According to HSE06, LaMn2Sn2 [I4/mmm] has a near-Fermi-level density of states (DOS, window half-width ≈ 0.2 eV) of 0.490 states/eV per atom and a maximum spin magnetic moment on a single atom of 4.349 μ_B.

According to PBEsol, Ag2CdZn3Ga2S8 [P1] (external pressure of 6 GPa) has a theoretical bandgap energy of 1.67 eV.

At the SCAN+rVV10 level, NbPt4S6Se4 [P3m1] shows a near-Fermi-level density of states (DOS, window half-width ≈ 0.4 eV) of 0.194 states/eV per atom.

According to BEEF-vdW, TiCu2Zn [P4/mmm] (remark: doubtful: it relaxed to a cell whose proportions differ from the given one's by over 8%) has a volume per atom of 14.0 A^3/atom.

According to PET-OMAD-S (machine-learned potential), Y8Te3 [C2/m] (-1% (100) biaxial strain) has a volume per atom of 28.3 A^3/atom.

According to r²SCAN, Ta4CrFe3 [I4/mmm] (remark: doubtful: it includes the strain energy of another functional's geometry) has a formation energy of 0.00 eV/atom.

At the CHGNet 0.3.0 (machine-learned potential) level, Sr3Ca3HfO8 [C2/m] (uniaxial strain ε = +1% along [001]) shows a volume per atom of 16.5 A^3/atom.

At the PBEsol level, TlRbLi2TeSe [Pm] (+3% (001) biaxial strain) shows an average electron effective mass of 0.41 m₀.

At the r2SCAN+D3(BJ) level, C18H10Cl2O2S2 [P-1] (remark: doubtful) shows an average electron effective mass of 5.47 m₀.

According to PBEsol, Si2GeSn [Pmm2] (+3% (001) biaxial strain) has a volume per atom of 24.7 A^3/atom.

According to HSE06+D3(BJ), C4HN5 [P21/c] (at 4 GPa) has a theoretical bandgap energy of 4.86 eV.

According to PET-OMAD-S (machine-learned potential), Sc4IrCu2Zn [R-3m] (remark: without LO-TO splitting) has an ω_max(Γ) of 254 cm⁻¹.

According to r2SCANh, CsSnBiBr6 [P-31c] (remark: doubtful: it includes the strain energy of another functional's geometry) has a ΔE vs. P312 order of -0.124 meV per atom.

According to MACE-MPA-0 (machine-learned potential), SrPbMo2O8 [I-4] (uniaxial strain ε = -1.6% along [001]) has a strain energy of 0.798 meV per atom and a uniaxial stress σ (positive in tension) of -1.017 GPa.

At the r²SCAN level, wurtzite-stannite Cu2CdSiSe4 shows an average electron effective mass of 0.12 m₀.

According to WC, LaYSbP [R3m] (remark: doubtful: it includes the strain energy of another functional's geometry) has a formation energy of -1.40 eV/atom.